DFT results

orthorhombic distrontium silicate
functional: r2SCAN meta-GGA
electronic contribution to the dielectric constant from r2SCAN: 3.10